{"compound": "amorphous HfO2 between TaN(001) electrodes with 4.8 more O per nm²", "system": "Hf atom (bonded to 5 O at 2.03 to 2.29 Å and 1 N at 2.14 Å; bonded to the added N; 3.0 Å into the amorphous HfO2 from the electrode's outer plane) at N on O's site (2.1 Å into the amorphous HfO2 from the electrode's outer plane) in a stack", "method": "LAK ΔSCF on r2SCAN geometries", "remark": "atoms' shifts narrowly missed their lab check; one small model of the interface; the stack has a lower, rebuilt form; includes a wider rearrangement of the stack; without the defect, a final state screened by an electron from the metal, up to 1 eV under the poorly screened one; a final state screened by an electron from the metal, up to 1 eV under the poorly screened one; the frozen core made Hf's shifts 21% too large in test molecules", "Hf 4f core-level shift relative to the same atom in the defect-free structure [eV]": -0.40}
{"compound": "amorphous HfO2 on amorphous Al2O3", "system": "Hf atom (bonded to 6 O at 1.99 to 2.22 Å; 2.4 Å from the defect's centre; 1.7 Å into the amorphous HfO2 from the interface) at an O vacancy (charge +2; 0.1 Å into the amorphous Al2O3 from the interface) in a stack", "method": "r2SCAN ΔSCF on HSE06 geometries", "remark": "atoms' shifts narrowly missed their lab check; one small model of the interface; includes a wider rearrangement of the stack; atoms move off their sites; a lower structure may be missing; the frozen core made Hf's shifts 21% too large in test molecules", "Hf 4f core-level shift relative to the same atom in the defect-free structure [eV]": 0.34}